First-principles data

Compound & Symmetry & System & Theory & Remark & Result \\
\hline
C14 Laves phase TaCo$_2$ & - & - & r2SCAN & - & density of states N(E) averaged over approximately E$_F$ ± 0.4 eV 1.234 states/eV per atom; spin polarization around the Fermi energy -16.02 %; largest on-site spin moment 1.688 Bohr magnetons \\
AgZnBi & C2/m & Cu on the Zn site (Cu$_{Zn}$), 1 in 8 & r2SCAN & - & substitution energy 0.2 eV \\
Pt$_5$Cu$_7$ & C2/m & - & PBEsol & without LO-TO splitting & highest-frequency Γ mode without LO–TO splitting 234 1/cm \\
HfGeO$_4$ & C2/c & P on the O site (P$_{O}$), 1 in 16 & HSE06@PBE & - & calculated max. energy gap near E$_F$ 1.969 eV; calculated E$_{gap}$ (HOMO-LUMO) 1.667 eV; total spin moment per cell 1 Bohr magnetons; largest on-site spin moment 0.241 Bohr magnetons \\
Li$_4$Rh$_2$AlGa & P-4m2 & - & r2SCAN & doubtful & optical constant k at λ = 589 nm 3.773 \\
ScMnSi & Pnma & - & PBEsol & - & magnetization M 0.4 μ_B/atom \\
double perovskite Cs$_2$AgAuCl$_6$ & I4/mmm & (100) surface, 10.8 Å film & HISS+SOC & - & valence band maximum below the vacuum level 7.4 eV \\
TiVWFe$_5$Co$_4$ & P1 & - & PET-OMat-S (machine-learned potential) & - & cell volume per atom 12 Å^3/atom \\
ScFe$_4$P$_2$ & P4$_2$/mnm & (100) surface, 10.2 Å film & r2SCAN & doubtful & vacuum work function 4.7 eV \\
Nb$_4$BSi & P4/mcc & - & HSE06 & - & density of states N(E) averaged over approximately E$_F$ ± 0.4 eV 0.356 states/eV per atom \\
Al$_2$GeSe & I-42d & (110) surface, 4.1 Å film & r2SCAN & - & surface energy γ 0.6 J m⁻² \\
Nb$_2$IrRh & P4/mmm & Ta on the Nb site (Ta$_{Nb}$), 1 in 16 & BEEF-vdW & - & density of states N(E) averaged over approximately E$_F$ ± 0.4 eV 0.859 states/eV per atom \\
RhPdBi$_4$ & P4/mmm & - & r2SCAN & - & ΔE$_f$ -0.2 eV/atom \\
Sr$_3$Ti$_2$AlO$_9$ & P-3m1 & neutral O monovacancy (V$_{O}$) (next to 2 Ti), 45-atom cell, from the pure elements & HSE06 & doubtful: it includes the strain energy of another functional's geometry & defect formation energy -1.7 eV \\
In2Te5(I) & Cc & - & rVV10 & - & Voigt–Reuss–Hill shear modulus 9.07 GPa; Hill-averaged Young's modulus 23.78 GPa; isotropic Poisson ratio (VRH) 0.310 \\
Zr$_4$Os & P-1 & - & PBEsol & - & cell volume per atom 20 Å^3/atom \\
YInZnS$_3$ & Cmcm & neutral antisite Zn on the In sublattice (Zn$_{In}$), 36-atom cell, from the pure elements & PBEsol & doubtful: the cell's symmetry or starting geometry may have kept it from a lower structure & defect formation energy 1.6 eV \\
Na2MgCoF6 & R3 & - & HSE06 & - & mass density 3.390 g/cc; average nearest-neighbour interatomic distance 2.050 Å; unit-cell edge length a 5.470 Å; unit-cell parameter c 13.79 Å; average distance d$_{avg}$ from Na to the 3 nearest atoms 2.272 Å \\
GeBi$_2$Sb$_2$Te$_7$ & P-3m1 & Br on the Te site (Br$_{Te}$) (next to 3 Sb), 1 in 21 & PET-OMAD-S (machine-learned potential) & doubtful: it includes the strain energy of another functional's geometry & substitution energy -0.4 eV \\
CaYPd6 & P-6m2 & neutral Pd vacancy (site 2 of 2), 24-atom cell, from the pure elements & rVV10 & doubtful: it includes the strain energy of another functional's geometry & defect formation energy 1.0 eV \\
Ta$_2$AuAl & P4/mmm & (110) surface, 4.0 Å film & r2SCAN+rVV10 & - & density of states N(E) averaged over approximately E$_F$ ± 0.2 eV 0.652 states/eV per atom \\
Ga$_2$AlBAs$_4$ & R3m & (11-20) surface, 3.9 Å film & SevenNet-0 (machine-learned potential) & - & surface energy γ 0.3 J m⁻² \\
Ge$_2$Bi$_2$Se$_5$ & P-3m1 & sheet, 2 layers & rev-vdW-DF2 & - & valence band maximum below the vacuum level 5.5 eV \\
Mg3HfZr2Ni3 & Amm2 & - & HSE06 & - & calculated band gap 0.0 eV \\